First-principles data

Formula  Symmetry  Functional  Remark  Result
CdMnCl4  C2/m  LDA  -  bulk modulus B_0 28 GPa
ordered PtGe0.5Si0.5  P4mm  MACE-MPA-0 (machine-learned potential)  without LO-TO splitting  highest phonon wavenumber at q = 0 (without LO–TO splitting) 305 cm^-1